First-principles data

Within r2SCAN meta-GGA, orthorhombic Cr2WCo5 in #65 (remark: doubtful) is found to have a bulk modulus K of 181 GPa.

Within Stillinger-Weber (force field), trigonal Cd4HgZnTe6 in #156 (uniaxially strained by +2% along [0001]) is found to have an energy difference ΔE with respect to the unstrained lattice of 2.297 meV atom⁻¹ and a uniaxial stress (tension positive) of 1.129 GPa.

rhombohedral V4Mo in #166 was studied in PET-OMat-S (machine-learned potential) (remark: without LO-TO splitting), where its highest phonon wavenumber at q = 0 (without LO–TO splitting) equals 246 cm^-1.

Within HSE06 hybrid DFT, MgZnCo4S8 in F-43m is found to have a computed direct gap E_g,dir of 2.534 eV.

MgZnGa2Al2O8 in Imm2 was studied in evGW0@r2SCAN, where its computed band-gap energy equals 6.36 eV.

trigonal In6N3PAs2 in #156 (P3m1 atomic arrangement with 0% mixed pairs) was studied in DFT (PBEsol), where its cell volume per atom equals 20.8 Å³/atom.

orthorhombic Ti2TaVGe2 in #71 was studied in MACE-MPA-0 (machine-learned potential), where its bulk modulus K equals 149 GPa.

Within revPBE0, orthorhombic BeZnSe2 in #26 is found to have a computed direct gap E_g,dir of 4.211 eV.